Computed values

compound & case & method & remark & momentum-transport cross section for collisions at 100 eV [Å²] \\
\hline
two-atom system of uncharged Re and Os in free space & lowest-lying state found, classical elastic scattering, repulsive part of the interaction, vs. relative kinetic energy & scalar-relativistic MP2 & not checked against measurements; less sure, as one determinant describes the pair poorly; far from CCSD(T), as second order isn't enough & 5.10 \\